First-principles data

formula & space group & system & theory & remark & result \\
\hline
TaIr$_{3}$ & R$\bar{3}$m & (0001) slab, 4.5 Å thick layer & r2SCAN+SOC & - & WF 4.90 eV \\
Te$_{2}$SeO$_{7}$ & Pmn2$_{1}$ & nanosheet, thickness of 2 layers & rVV10 & - & hole effective mass m$_{h}$* harmonically averaged over directions 1.516 m0 \\
CdHgZn$_{6}$Se$_{8}$ & P$\bar{4}$2m & Sb$_\text{Zn}$ defect (site 1 of 3), 16.7% Sb doping & SCAN+rVV10 & - & calculated largest eigenvalue gap in the neighborhood of the Fermi level 0.913 eV; calculated energy gap between occupied and unoccupied states 0.000 eV \\
SrCo$_{2}$Ga$_{5}$ & Immm & (100) slab, 4.0 Å thick layer & r2SCAN meta-GGA & - & WF 3.28 eV \\
Ti$_{5}$Ga$_{2}$N$_{3}$ & R$\bar{3}$m & - & r2SCAN meta-GGA & - & near-Fermi-level density of states (DOS, window half-width ≈ 0.4 eV) 0.450 states/eV per atom \\
V$_{4}$AgTe$_{8}$ & F$\bar{4}$3m & (001) slab, 10.9 Å thick layer & HSE06 hybrid DFT & - & WF 5.25 eV \\
Cd$_{5}$ZnS$_{2}$Se$_{4}$ & Cm & neutral V$_\text{Cd}$ defect (site 3 of 5), periodic cell with 36 atoms & TASK & - & calculated largest eigenvalue gap in the neighborhood of the Fermi level 2.466 eV; calculated energy gap between occupied and unoccupied states 0.000 eV \\
Ta$_{2}$O$_{5}$ & C2/m & - & AM05 & doubtful: it relaxed to a cell whose proportions differ from the given one's by over 8% & bulk modulus B 77 GPa \\
MoCo2Al & P4/mmm & - & PET-OMat-S (machine-learned potential) & - & average volume per atom 12.2 A^3/atom \\
Sc$_{4}$Cu$_{2}$GaAl & R$\bar{3}$m & Zn$_\text{Al}$ defect, substitution level 1/4 & HSE06 hybrid DFT & - & near-Fermi-level density of states (DOS, window half-width ≈ 0.4 eV) 0.467 states/eV per atom \\
RhZn$_{2}$Ga & P6$_{3}$/mmc & (0001) slab, 11.9 Å thick layer & DFT (PBEsol) & - & near-Fermi-level density of states (DOS, window half-width ≈ 0.2 eV) 0.472 states/eV per atom \\
Pd5Te & Cmmm & (010) surface, 11.5 Å film & DFT (PBEsol) & - & WF 4.88 eV \\
K16BC15 & P2 & - & HSE12 & - & calculated largest eigenvalue gap in the neighborhood of the Fermi level 2.451 eV; calculated energy gap between occupied and unoccupied states 2.451 eV; largest local spin magnetic moment μ$_{spin}$ 0.165 μ_B \\
MoVSe$_{2}$Te$_{2}$ & Pm & - & r2SCAN+rVV10 & - & mean interlayer d-spacing 6.782 Å \\
Sc$_{3}$GeS$_{2}$ & Immm & - & PET-OMat-S (machine-learned potential) & - & E$_{f}$ -1.55 eV atom⁻¹ \\
Cs$_{2}$PbCrCl$_{6}$ & I4/m & Ag$_\text{Pb}$ defect, substitution level 1/4 & MS-PBEl & doubtful: it includes the strain energy of another functional's geometry & energy of substitution 0.74 eV \\